When hexagonal AuPt2Y3Zn3(10-10) in P-62m, hexagonal (film 18.9 angstroms in thickness) is calculated with DFT (r2SCAN), the density of states within about 0.2 eV of the Fermi level is 0.660 states/eV per atom.
When Rh2Ni3 in Immm is calculated with HSE12s, the density of states within about 0.2 eV of the Fermi level is 0.362 states/eV per atom, the spin polarisation near the Fermi level is -41.48 % and the largest spin moment on one atom is 1.283 μB.
When hexagonal MoN3Ta2(10-11) in P-62m, hexagonal (film 9.7 angstroms in thickness) is calculated with DFT (r2SCAN), the density of states within about 0.2 eV of the Fermi level is 0.327 states/eV per atom.
When FeSi in Pm-3m is calculated with r2SCAN+rVV10, the density of states within about 0.2 eV of the Fermi level is 0.325 states/eV per atom and the mean Fermi velocity is 1.710 10⁵ m/s.
We ran r2SCAN+rVV10 on tetragonal Al2Ir2NiRu3(110) in P4/mmm, tetragonal (film 7.7 angstroms in thickness) and found that its density of states within about 0.2 eV of the Fermi level is 0.994 states/eV per atom.
When the (100) surface of LaAu2Ag2 in I4/mmm (4.0 Å film) is calculated with DFT-LDA, the density of states within about 0.2 eV of the Fermi level is 0.828 states/eV per atom.
We ran TM on TaWMo2 in Imm2 and found that its density of states within about 0.2 eV of the Fermi level is 0.428 states/eV per atom and its mean Fermi velocity is 7.311 10⁵ m/s.
When a thin (11-20)-oriented layer of CMo2 (approx. thickness 10 Å, W instead of the outermost Mo) is calculated with DFT (r2SCAN), the density of states within about 0.2 eV of the Fermi level is 0.688 states/eV per atom.
When hexagonal NbPdSi in P-62m, hexagonal is calculated with DFT (PBEsol), the density of states within about 0.2 eV of the Fermi level is 0.831 states/eV per atom, the shear modulus (Hill average) is 103.8 GPa, the Young's modulus (Hill average) is 267.6 GPa, the elastic constant C11 is 343.1 GPa, the elastic constant C12 is 140.9 GPa and the elastic constant C13 is 162.2 GPa.
We ran DFT (r2SCAN) on the (010) surface of Sc3TaNb2C6 in C2/m (9.5 Å film) and found that its density of states within about 0.2 eV of the Fermi level is 0.183 states/eV per atom.
When hexagonal CoCuSn2(11-20) in P-6m2, hexagonal (film 10.0 angstroms in thickness) is calculated with DFT (r2SCAN), the density of states within about 0.2 eV of the Fermi level is 0.525 states/eV per atom, the spin polarisation near the Fermi level is -20.66 % and the largest spin moment on one atom is 1.815 μB.
We ran DFT (r2SCAN) on rhombohedral InPY2(11-20) in R-3m, rhombohedral (film 7.7 angstroms in thickness) and found that its density of states within about 0.2 eV of the Fermi level is 0.598 states/eV per atom.
We ran DFT (r2SCAN) on tetragonal C5Hf4Ti(100) in I4/m, tetragonal (film 14.4 angstroms in thickness) (remark: doubtful) and found that its density of states within about 0.2 eV of the Fermi level is 0.112 states/eV per atom.
We ran DFT-LDA on hexagonal Au2InSb in P-6m2, hexagonal and found that its density of states within about 0.2 eV of the Fermi level is 0.350 states/eV per atom and its mean Fermi velocity is 9.506 10⁵ m/s.
When a thin (0001)-oriented layer of PdRh (~9 Å thick ({0001} of the parent hexagonal lattice), outermost Pd replaced by Au) is calculated with PBEsol+SOC, the density of states within about 0.2 eV of the Fermi level is 1.184 states/eV per atom.
We ran DFT-LDA on monoclinic Te4Ti3(110) in C2/m, monoclinic (film 10.7 angstroms in thickness) and found that its density of states within about 0.2 eV of the Fermi level is 0.929 states/eV per atom.